Calculated properties

Q: What does transition-state theory on optB88-vdW//r2SCAN+rVV10 (no better than guessing on published processes) give for the initial uptake of MoO2Br2 after the inhibitor (dimethylamino)trimethylsilane (100 Pa; a full layer wherever it stays) on bare Mo(110) surface relative to amorphous SiO<sub>2</sub> with 4.1 OH nm⁻² (10 Pa precursor partial pressure) (remark: r2SCAN+rVV10 missed its lab check on sticking probabilities; first steps on ideal surfaces, not a film's selectivity; one patch of a glass that a learned potential made; the slab has a lower form; this approach missed its lab check on selectivity; uptake on Mo(110) may be too high)?
A: The log10(R_Mo(110)/R_SiO<sub>2</sub>) for uptake at 250 °C is 13.2.